Calculations on rhombohedral SnBi2Se2Te2 (R3m) ((0001) biaxial strain, ε = -0.8%) with rVV10 yield a length of lattice vector a of 4.348 angstrom, a unit-cell parameter c of 41.54 angstrom, a volumetric mass density of 6.957 g/cc, an average distance from each atom to its closest neighbor of 3.003 angstrom, a shortest center-to-vertex distance in the Bi coordination polyhedron of 2.922 angstrom and a maximum first-shell bond length around bismuth of 3.255 angstrom.

Calculations on Pb2ZnSeS2 (C2/c) with MACE-MPA-0 (machine-learned potential) yield an enthalpy of formation of -0.47 eV atom⁻¹.

In experiments on InP (F-43m), the formation enthalpy is -88.7 kJ/mol (298 K). Calculations on wurtzite InP with RPA@r2SCAN yield an enthalpy of formation of -0.31 eV atom⁻¹.

Calculations on orthorhombic ordered Mo0.5W1.5Ta (Cmm2) with DFT (PBEsol) yield a bulk modulus of 272 GPa.

Calculations on cubic ordered HfAuIn0.25Ga0.75 (P-43m) (pressure: 4 GPa) with DFT (r2SCAN) (remark: without LO-TO splitting) yield a maximum zone-center phonon frequency (no LO-TO splitting) of 204 cm-1.

Calculations on Hf2TiSiO8 (I-4m2) with DFT (PBEsol) yield a polycrystalline shear modulus in the Voigt-Reuss-Hill approximation of 79.83 GPa, an E_Hill of 213.8 GPa, a Γ-point frequency of the computational cell's topmost phonon branch of 962.2 cm-1, an alloy formation enthalpy from the I41/amd parent compounds HfSiO4 and HfTiO4 of 9.638 meV/atom, a Poisson's ratio ν_H in the Hill approximation of 0.339 and a polycrystalline longitudinal sound velocity of 6.922 km s⁻¹.

With DFT-LDA, we obtain for TaMoGe2Si2 (Amm2) a mean atomic volume of 14.5 Å3/atom.

With rev-vdW-DF2, we obtain for tetragonal Sr2NiZnN (P4/mmm) an enthalpy of formation of -0.46 eV atom⁻¹.

With DFT (r2SCAN), we obtain for tetragonal HfSn2 (I4/mmm) (at the lattice parameters of NbSn2) an average distance from each atom to its closest neighbor of 3.001 angstrom and a ⟨d⟩ from the Hf site to its 10 NNs of 3.027 angstrom.

With PET-MAD-S 1.6 (machine-learned potential), we obtain for rhombohedral ordered Mg0.8Cd0.2Te (R3m) a bulk modulus of 36 GPa.

Calculations on orthorhombic Al3P2As (Imm2) with mBEEF yield a mean atomic volume of 21.1 Å3/atom.

Calculations on trigonal Ti2GeO6 (P-31m) with MACE-MPA-0 (machine-learned potential) yield a polycrystalline shear modulus in the Voigt-Reuss-Hill approximation of 108.9 GPa, an E_Hill of 278.5 GPa, a C11 of 384.7 GPa, a C12 of 158.9 GPa, a C13 of 138.1 GPa and a C33 of 280.6 GPa.